- Ba₈AgAs₅ (I4̄), Ge substituting for As (site 1 of 2), x_Ge = 10%: HSE (remark: doubtful) computed max. energy gap near EF 0.706 eV, computed E_LUMO − E_HOMO 0.706 eV
- YZnGe (P6₃/mmc), Al substituting for Zn, sublattice concentration 1/12: HSE03 N(E) within ~0.4 eV of EF 0.220 states/eV per atom
- BaMgBi₂ (100) (P4/nmm), 7.0 Å slab: r²SCAN computed electronic band gap 0.00 eV
- In8Se5S3 (Cm): rev-vdW-DF2 enthalpy of formation -0.52 eV atom⁻¹
- eta-carbide-type Ti₃Cu₃O, Bi substituting for Ti, sublattice concentration 1/12: optPBE-vdW N(E) within ~0.4 eV of EF 0.843 states/eV per atom
- ordered Ba₀.₅Ca₀.₅ (R3̄m), Y substituting for Ca, sublattice concentration 1/16: DFT-LDA N(E) within ~0.4 eV of EF 1.574 states/eV per atom
- Pb4SnSSe4 (I4/m), (110) surface, 13.5 Å film: DFT-LDA (remark: doubtful: it includes the strain energy of another functional's geometry) surface energy per unit area 0.42 J/m²
- YPt₂Ge (P6₃/mmc), Al substituting for Pt, sublattice concentration 1/16: GGA-PBEsol N(E) within ~0.4 eV of EF 0.395 states/eV per atom
- Ta3W5 (P4/mmm), (110) surface, 9.0 Å film: PET-MAD-S 1.6 (machine-learned potential) surface energy per unit area 3.18 J/m²
- Ta3NbCo8 (P-4m2), neutral Ta vacancy (next to 12 Co, 2 Nb and 2 Ta), 24-atom cell: r2SCAN+rVV10 N(E) within ~0.4 eV of EF 1.073 states/eV per atom, DOS spin polarization near EF -12.81 %, total magnetization of the cell 23.69 μB, max. atomic spin moment ms 1.609 μB
- MgHg2STeSe (Cm): HSE computed electronic band gap 0.62 eV
- SbTe (P3̄m1), Pd substituting for Sb (site 2 of 3), sublattice concentration 1/24: r2SCAN+D3(BJ) unit-cell edge length a 4.267 Å, c-axis length 24.02 Å, average distance from the dopant site to its 6 nearest neighbors 2.855 Å, change in cell volume per atom -2.228 %
- YScPd (001) (Pnma), 4.2 Å slab: r²SCAN N(E) within ~0.2 eV of EF 0.658 states/eV per atom
- Zr₄GaC₂P (P6̄m2): GGA-PBEsol enthalpy of formation -0.98 eV atom⁻¹
- YSc₂InN₄ (Imma): r²SCAN unit-cell edge length a 6.551 Å, b-axis length 6.593 Å, c-axis length 9.317 Å, crystallographic density Dx 5.771 g cm⁻³, mean nearest-neighbour distance 2.294 Å, minimum atomic pair distance r_min 2.261 Å
- Ca₂Pd₃Ag (P6₃/mmc), neutral Pd-site vacancy, vs. pure elements, 36 atoms/cell: HSE (remark: doubtful: it includes the strain energy of another functional's geometry) formation energy E_f 1.91 eV